Simulation summary

monoclinic Y4N2S2Se (No. 12) was studied in r²SCAN+SOC, where its computed lowest direct band-gap energy E_dir equals 1.807 eV. Within DD-RSH-CAM, monoclinic AuCsICl (No. 8) is found to have a computed lowest direct band-gap energy E_dir of 6.894 eV. Within GLLB-SC, tetragonal Al5GaP6 (No. 115) is found to have a computed lowest direct band-gap energy E_dir of 2.735 eV. Within GLLB-SC, orthorhombic CaO2 (No. 63) (ε_biax = +3% in the (001) plane) is found to have a computed lowest direct band-gap energy E_dir of 5.559 eV.